Calculated properties

Rh₆As₃P in Fmm2 | DFT-r2SCAN (remark: doubtful: the cell and its end members may not have kept one structure) | ΔE_mix vs. P4̄m2 Rh₃P₂ and P4̄m2 Rh₃As₂: -2.154 meV atom⁻¹
Ba10CaLa in I4/mmm | DFT-r2SCAN | volume per atom: 60.0 Å3/atom
ZnCdS₂ in P4̄m2 | DFT (LDA) (remark: doubtful: it includes the strain energy of another functional's geometry) | ΔE_mix vs. F4̄3m ZnS and F4̄3m CdS: 16.04 meV atom⁻¹
ZnAsP in I2₁2₁2₁ | r2SCAN+SOC | harmonic average of the effective mass of holes over crystal directions: 0.242 m0
NiSn in P6₃/mmc, +1.5% uniaxial strain along [0001] | DFT-PBEsol | lowest zone-center optical phonon frequency (negative if imaginary): 137.4 cm-1
HfVB₂ in Amm2 | DFT-PBEsol | volume per atom: 10.8 Å3/atom
MnPdO₄ in P1̄ | PBEsol+SOC | net magnetic moment μ: 0.00 μB/atom
Mg₂HgSeTe₂ in Cm, on the lattice of Cd2HgSeTe2 | DFT-r2SCAN | lowest zone-center optical phonon frequency (negative if imaginary): 35.22 cm-1
CrPb2 in I4/mmm | DFT-HSE06 (remark: not the ground state; doubtful: it relaxed to a cell whose proportions differ from the given one's by over 8%) | lowest zone-center optical phonon frequency (negative if imaginary): 49.12 cm-1
B1 indium nitride, -0.5% uniaxial strain along [111] | GFN1-xTB (tight binding) | strain-induced change in total energy: 0.121 meV atom⁻¹ | uniaxial stress (+ tensile, − compressive): -0.663 GPa
K₃AlGa₂Sb₃H₃ in Cm | DFT-r2SCAN | volume per atom: 25.8 Å3/atom
BAl3PSb3 in R3m | PET-MAD-S 1.6 (machine-learned potential) | E_f: 0.12 eV/atom